Computed values

Formula, Symmetry, System, Theory, Remark, Result, experiment
Ir5InGa4, P4/mmm, "(110) surface, 8.5 Å film", DFT (r2SCAN), -, density of states within about 0.2 eV of the Fermi level 0.431 states/eV per atom, -
orthorhombic Ca2Mn2CuNiAs4, #24, -, DFT (r2SCAN), -, volume 18.4 Å³ per atom, -
ZnIn4P4S, R3m, -, DFT-PBEsol, -, hole mass (harmonic mean over directions) 0.160 m_e, -
YGeS, I4/mmm, "Bi substituting for Ge, 1 in 10", TM, -, density of states within about 0.4 eV of the Fermi level 0.340 states/eV per atom, -
rhombohedral V2O3, #148, -, DFT-PBEsol, -, largest spin moment on one atom 1.327 μB, "V2O3 (monoclinic): ordered moment = 1.2 μB (for V, low-temperature phase)"
Ge7C, P-43m, -, DFT-PBEsol, -, density of states within about 0.4 eV of the Fermi level 0.121 states/eV per atom, -
tetragonal Ca2PdIn, #123, "neutral Ca vacancy defect, 32-atom cell, from the pure elements", DFT (r2SCAN), doubtful, formation energy 1.18 eV, -
orthorhombic Sc3InN4, #59, "(001) facet, 12.7 Å film", DFT (LDA), -, electron affinity 4.54 eV, -